First-principles data

According to r2SCAN+U+rVV10, RbCo$_2$MnBr$_8$ in R$\bar{3}$ has a total magnetic moment per atom of 0.17 μB per atom.
At the r2SCAN+rVV10 level, TlSbTe$_2$ in R$\bar{3}$m shows an effective hole mass parallel to the ab plane of 0.11 m_e and a hole effective mass along the c axis of 0.15 m_e.
According to DFT-r2SCAN, LiPt$_7$ in Fm$\bar{3}$m has a CIE 1976 lightness of 91, a CIELAB a* of -1, a yellowness (b*) of 6 and a C* of 6.
According to r2SCAN+U shifted to the HSE06 gap, RbNaMoF$_6$ in P$\bar{3}$1c has a refractive index in the long-wavelength limit of 1.45, an electronic part of the relative permittivity (ε$_{el}$) of 2.09, a RI at 589 nm of 1.46, a birefringence Δn at long wavelengths of 0.010, an optical anisotropy Δn (589 nm) of 0.011 and a photon energy at which the direct absorption coefficient reaches 1 μm⁻¹ of 5.54 eV.